Calculated properties

At the r²SCAN level, Be-doped m-ZrO2 (P21/c), 3.12 cat% Be, with 1.56% compensating O vacancies (coherent with the (111) plane of the polar phase at 0% biaxial strain, in its own most stable orientation, one SQS supercell (Zr31BeO63)) (remark: not checked against measurements; the monoclinic phase is strongly distorted) shows a relative energy (polar Pca2_1 film = 0) of 17.3 meV per formula unit.